At the r2SCAN+rVV10 level, a neutral Bi-site vacancy (V_Bi) in NaLiBi in Pmmn, #59 (Bi-rich) shows a defect formation energy of 1.20 eV. According to r²SCAN, a neutral Cu-site vacancy (V_Cu) in CaCuP in P6_3/mmc, #194 (Cu-rich) has a defect formation energy of 0.35 eV. According to r2SCAN+rVV10, a neutral Ge-site vacancy (V_Ge) in CuGeAsTe in R3m, #160 (Ge-rich) has a defect formation energy of 0.75 eV. At the r²SCAN level, a neutral Te-site vacancy (V_Te) in Ga4SnSb2Te in I-42m, #121 (Te-rich) shows a defect formation energy of 3.16 eV. According to r²SCAN, a neutral O-site vacancy (V_O) in Ca3Al2O6 (C3A) in R3c, #161 (O-rich) has a defect formation energy of 6.26 eV. According to r2SCAN+rVV10, a neutral N-site vacancy (V_N) in Ca4MgN in Cmcm, #63 (N-rich) has a defect formation energy of 2.63 eV. At the r2SCAN+U level, a neutral vanadium-site vacancy (v_V) in Sc7V9O24 in P1, #1 (V-rich) shows a defect formation energy of 3.89 eV. At the HSE level, a neutral O-site vacancy (V_O) in powellite (calcium molybdenum oxide) (O-rich) shows a defect formation energy of 5.01 eV. At the r²SCAN level, a neutral Mn vacancy in MnIr2 in Cm (Mn-rich) shows a defect formation energy of 2.13 eV. According to r2SCAN+rVV10, a neutral S-site vacancy (V_S) in BaSnS3 in Pnma, #62 (S-rich) has a defect formation energy of 2.06 eV. According to r2SCAN+U, a neutral O-site vacancy (V_O) in Pb5ZrTi4O15 (PZT 20/80) in Cmm2, #35 (O-rich) has a defect formation energy of 5.45 eV. According to r²SCAN, a neutral C-site vacancy (V_C) in ZrNbC2 in R-3m, #166 (C-rich) has a defect formation energy of 0.65 eV. At the r2SCAN+U level, a neutral vanadium-site vacancy (v_V) in V3O5 (trivanadium pentoxide) in P2/c, #13 (V-rich) shows a defect formation energy of 4.22 eV. At the r²SCAN level, a neutral O-site vacancy (V_O) in calcite-type indium(III) borate in R-3c, #167 (O-rich) shows a defect formation energy of 5.90 eV. At the r²SCAN level, a neutral Si-site vacancy (V_Si) in Ca3SiO5 (C3S) in P6_3mc, #186 (Si-rich) shows a defect formation energy of 13.95 eV. At the r2SCAN+rVV10 level, a neutral S-site vacancy (V_S) in Li3Sb17S27 in P1, #1 (S-rich) shows a defect formation energy of 1.17 eV.